Calculated properties

| compound | space group | case | theory | result |
|---|---|---|---|---|
| Sr3Ir4In4 | I-43m | (100) surface, ending in 2 In over 2 Ir | DFT-r2SCAN | change in distance of the outermost In atoms from the slab midplane on relaxation 0.07 Å |
| trigonal platinum ditelluride (PtTe2) | P-3m1 | (0001) slab, Te-terminated, with Pt beneath | r2SCAN+rVV10 | change in distance of the outermost Te atoms from the slab midplane on relaxation -0.02 Å |
| cubic K2NaMoF6 | Fm-3m | (110) slab, terminated by 2 F, with K2NaMoF2 beneath | r2SCAN+U | change in distance of the outermost F atoms from the slab midplane on relaxation -0.22 Å |
| orthorhombic AgPdGaO4 | Imma | (101) slab, terminated by half a layer of Ga, with Ag beneath | DFT-r2SCAN | change in distance of the outermost Ga atoms from the slab midplane on relaxation -0.17 Å |
| orthorhombic La3CBi | Pnma | (101) slab, La-terminated, with Bi beneath | r2SCAN+rVV10 | change in distance of the outermost La atoms from the slab midplane on relaxation -0.06 Å |
| CaTi2O5 | Pbam | (111) surface, ending in Ca over 2 O | DFT-r2SCAN | change in distance of the outermost Ca atoms from the slab midplane on relaxation -0.22 Å |
| monoclinic Zr5TaN6 | C2/m | (001) slab, terminated by half a layer of Zr, with 3 N beneath | DFT-r2SCAN | change in distance of the outermost Zr atoms from the slab midplane on relaxation -0.21 Å |
| α-silver antimony sulfide | C2/c | (102) slab, S-terminated, with S and Ag2Sb2 beneath | DFT-r2SCAN | change in distance of the outermost S atoms from the slab midplane on relaxation -0.29 Å |
| triclinic ordered GeSe0.75S0.25 | P-1 | (001) slab, Ge-terminated, with Ge and 2 Se beneath | r2SCAN+rVV10 | change in distance of the outermost Ge atoms from the slab midplane on relaxation -0.04 Å |
| hexagonal Y7Rh3 | P6_3mc | (10-10) slab, Y-terminated, with 2 Y beneath | DFT-r2SCAN | change in distance of the outermost Y atoms from the slab midplane on relaxation -0.03 Å |
| alpha-terbium disilicate | - | (001) slab, O-terminated, with O, O and Si beneath | DFT-r2SCAN | change in distance of the outermost O atoms from the slab midplane on relaxation -0.38 Å |
| rhombohedral Y3MgZn4 | R-3m | (10-11) slab, terminated by half a layer of Mg, with Zn beneath | DFT-r2SCAN | change in distance of the outermost Mg atoms from the slab midplane on relaxation -0.32 Å |